DFT results

In2Ga2As3Sb [R3m], +1.5% uniaxial strain along [0001], other dimensions held by DFT (PBEsol) → ΔE vs. the undeformed cell 1.765 meV/atom, stress along the uniaxial loading direction (positive for tension) 1.638 GPa
CdTeMoO6 [P-421m], -1% biaxial strain in the (001) plane by PBE+D3(BJ) → ΔE vs. the undeformed cell 1.555 meV/atom, avg. in-plane stress (+ = tension) -1.774 GPa
W2IrPt [Pmm2], +1% uniaxial strain along [010] by MACE-MPA-0 (machine-learned potential) → ΔE vs. the undeformed cell 2.219 meV/atom, stress along the uniaxial loading direction (positive for tension) 4.632 GPa
Ag2InSn [No. 156], -1% biaxial strain in the (0001) plane by DFT (PBEsol) → ΔE vs. the undeformed cell 0.961 meV/atom, avg. in-plane stress (+ = tension) -0.793 GPa
Li3AgCl3Br [No. 107], +2% uniaxial strain along [110] by DFT (PBE) → ΔE vs. the undeformed cell 0.828 meV/atom, stress along the uniaxial loading direction (positive for tension) 0.615 GPa
ordered Mg0.75Cd0.25Te [No. 215], +1.12% shear strain between [001] and [110] by PET-OMat-S (machine-learned potential) → ΔE vs. the undeformed cell 0.211 meV/atom, σ_shear 0.175 GPa
rocksalt SnSb, +1% uniaxial strain along [001] by MACE-MPA-0 (machine-learned potential) → ΔE vs. the undeformed cell 1.037 meV/atom, stress along the uniaxial loading direction (positive for tension) 1.113 GPa
In2GaSb2Bi [No. 44], -4.5% uniaxial strain along [001] by DFT-LDA (remark: doubtful) → ΔE vs. the undeformed cell 7.579 meV/atom